DFT results

* AlGa2P2Sb (Cm, #8): PBEsol transverse speed of sound in a polycrystal 3.142 km/s, elastic Debye temperature 366.8 K
* Al2Ga5InO12 (P1, #1): PBEsol transverse speed of sound in a polycrystal 3.624 km/s, elastic Debye temperature 559.6 K